[HISS] interstitial H near the interface of Al2SiO5 on GaN(0001), 5.1 Å into the GaN from interface 2, the N face, (000-1), of GaN against Al2SiO5, bonded to 1 Ga + 1 N at charge +1, bonded to 3 Ga at charge -1 (remark: one site in one model; shallow levels aren't counted): charge state with minimum formation energy at the GaN VBM = 1 e, q (EF at GaN CBM) = -1 e
[TASK] N vacancy near the heterointerface of Al₀.₂₅Ga₀.₇₅N grown pseudomorphically on GaN(0001), 0.9 Å into the GaN from interface 2, the N face, (000-1), of GaN against Al0.25Ga0.75N, at a site bonded to 1 Al + 3 Ga (remark: one site in one model; shallow levels aren't counted): charge state with minimum formation energy at the GaN VBM = 3 e, q (EF at GaN CBM) = -1 e
[DFT-HSE06] H_i near the Al₂O₃/GaN(0001) interface, 2.0 Å into the amorphous Al2O3 from interface 2, the N face, (000-1), of GaN against Al2O3, bonded to 1 O at charge +1, bonded to 2 Al at charge -1 (remark: one site in one model; shallow levels aren't counted; its depth differs with its charge): charge state with minimum formation energy at the GaN VBM = 1 e, q (EF at GaN CBM) = -1 e
[HISS] an O vacancy near the interface of SiO2 on the polar faces of GaN, 1.8 Å into the amorphous SiO2 from interface 2, the N face, (000-1), of GaN against SiO2, at a site bonded to 1 Ga + 1 Si (remark: one site in one model; shallow levels aren't counted; the defect moves or rebonds away from this site): charge state with minimum formation energy at the GaN VBM = 2 e, q (EF at GaN CBM) = 0.00 e
[HISS] near-interface Ga dangling bond backed by three N, Si₃N₄ on the polar faces of GaN, 0.6 Å into the GaN from interface 1, the Ga face, (0001), of GaN against Si3N4 (remark: one site in one model; shallow levels aren't counted): charge state with minimum formation energy at the GaN VBM = 1 e, q (EF at GaN CBM) = -1 e
[TASK] N vacancy near the heterointerface of Al₀.₅Ga₀.₅N grown pseudomorphically on GaN(0001), 6.2 Å into the GaN from interface 2, the N face, (000-1), of GaN against Al0.5Ga0.5N, at a site bonded to 4 Ga (remark: one site in one model; shallow levels aren't counted): charge state with minimum formation energy at the GaN VBM = 1 e, q (EF at GaN CBM) = -1 e